DFT results

pair of neutral C and Hg atoms in vacuum, lowest state identified, spin-unrestricted SCF | scalar-relativistic r²SCAN | expectation value of the total spin-squared operator S² at r = 0.2 Å 0.00 | expectation value of the total spin-squared operator S² at r = 0.25 Å 0.00 | expectation value of the total spin-squared operator S² at r = 0.3 Å 0.00 | expectation value of the total spin-squared operator S² at r = 0.35 Å 0.00 | expectation value of the total spin-squared operator S² at r = 0.4 Å 0.00 | expectation value of the total spin-squared operator S² at r = 0.45 Å 0.00
pair of neutral Ca and Ni atoms in vacuum, lowest state identified, spin-unrestricted SCF | scalar-relativistic r²SCAN | expectation value of the total spin-squared operator S² at r = 0.2 Å 2.02 | expectation value of the total spin-squared operator S² at r = 0.25 Å 0.00 | expectation value of the total spin-squared operator S² at r = 0.3 Å 0.00 | expectation value of the total spin-squared operator S² at r = 0.35 Å 0.00 | expectation value of the total spin-squared operator S² at r = 0.4 Å 2.01 | expectation value of the total spin-squared operator S² at r = 0.45 Å 2.04